- B1 N1 (F-43m), PKA on the N sublattice, bonded to 4 B, 184-atom cell at 0 K, kicked along [0.32 -0.48 1], 26° from pointing at a bonded neighbour, on a line that passes 0.6 Å from the N atom 4.4 Å ahead, one trajectory after a recoil of 56.3 eV: r²SCAN molecular dynamics displacement of the primary knock-on atom from its lattice site at 25.66 fs 3.16 Å, displacement of the primary knock-on atom from its lattice site at 39.68 fs 3.43 Å, displacement of the primary knock-on atom from its lattice site at 58.62 fs 3.12 Å, displacement of the primary knock-on atom from its lattice site at 87.2 fs 2.70 Å, displacement of the primary knock-on atom from its lattice site at 130.89 fs 3.14 Å